Computed values

We ran r²SCAN on Ti substituting for Zr in YZrN2 in R-3m (1 in 7) and found that its unit-cell edge length a is 3.309 angstrom, its unit cell dimension c is 16.42 angstrom, its avg. dopant–NN distance (6 neighbors) is 2.259 angstrom and its ΔV/V (per-atom volumes) is -1.333 %. We ran GGA-PBEsol on tetragonal Ru2Ir3Zn intermetallic in P4/mmm, no. 123 and found that its unit-cell edge length a is 2.699 angstrom and its unit cell dimension c is 11.28 angstrom. We ran r2SCAN+D3(BJ) on trigonal In8Se7S in P3m1, no. 156 and found that its unit-cell edge length a is 4.005 angstrom and its unit cell dimension c is 33.57 angstrom. We ran GGA-PBEsol on Mn substituting for Ti in TiV3In2C2 in P3m1 (1 in 4) and found that its unit-cell edge length a is 2.999 angstrom, its unit cell dimension c is 13.55 angstrom, its avg. dopant–NN distance (3 neighbors) is 1.981 angstrom and its ΔV/V (per-atom volumes) is -1.058 %. When TaNbCo3Al3 in P4mm is calculated with GGA-PBEsol, the unit-cell edge length a is 3.835 angstrom, the unit cell dimension c is 7.401 angstrom, the ρ is 8.109 g/cm^3, the mean distance to the closest neighbouring atom is 2.495 angstrom and the average distance from Ta to its 4 nearest neighbors is 2.408 angstrom. When tetragonal CdHgC4N4S4 in I-4, no. 82 is calculated with r²SCAN, the unit-cell edge length a is 11.62 angstrom and the unit cell dimension c is 4.240 angstrom. As measured, it has a = 11.49, c = 4.25 Å (single crystal, X-ray diffraction). When Zn substituting for Cr (4-fold site) in CuCr5Se8 in I-4m2 (1 in 10) is calculated with GGA-PBEsol, the unit-cell edge length a is 7.301 angstrom, the unit cell dimension c is 10.30 angstrom, the avg. dopant–NN distance (4 neighbors) is 2.418 angstrom and the ΔV/V (per-atom volumes) is -0.147 %. When a substitutional antimony impurity at the silver site in 3R-silver indium oxide (1 out of 7) is calculated with r²SCAN, the unit-cell edge length a is 3.281 angstrom, the unit cell dimension c is 19.20 angstrom, the avg. dopant–NN distance (2 neighbors) is 2.192 angstrom and the ΔV/V (per-atom volumes) is 1.166 %.